- HfEr2S5 (Pnma, No. 62): r2SCAN+rVV10 energy of formation -2.2 eV per atom
- Fe2Ca11N10 (Cm, No. 8): r2SCAN bulk modulus 59 GPa
- TiCr2O5 (C2/c, No. 15): r2SCAN shear modulus 112 GPa, Young's modulus 285 GPa
- Ti2BiAgO6 (R3, No. 146): r2SCAN shear modulus 30 GPa, Young's modulus 83 GPa
- Zn3Cu4Si (R-3m, No. 166): r2SCAN energy of formation 0.0 eV per atom
- Y3CaO2N2 (C2/m, No. 12): r2SCAN bulk modulus 152 GPa
- NiGe (P6_3/mmc, No. 194), spin-orbit: if heavy: r2SCAN resistivity at 300 K of a square wire 8 nm wide in r2SCAN, with any correction for spin-orbit coupling 23.0 μΩ cm
- ordered Sn0.75Ge0.25 (P-4m2, No. 115): r2SCAN's bands fitted to HSE06's (with spin-orbit coupling) band gap of the bands used, in HSE06 with spin-orbit coupling, negative for an overlap -0.28 eV
- GaCr3V3Ge (Ia-3, No. 206): r2SCAN density 7.00 g/cm³, energy above competing phases 63 meV/atom, cohesive energy 4.07 eV/atom, states at Fermi level 0.36 per eV per atom
- CuBS2 (Cc, No. 9): r2SCAN volume 17 Å³ per atom
- Ti4MgO3 (01-15) surface (R-3m, No. 166): r2SCAN surface energy 1.9 J/m²
- BiInN2 (Pnma): r2SCAN+rVV10 bulk modulus 64 GPa